{"formula": "CoRhSi₄", "sg": "I422", "xc": "MS2", "remark": "doubtful: it includes the strain energy of another functional's geometry", "energy of mixing from CoSi2 and RhSi2 in the I4/mcm structure [meV/atom]": 42.73}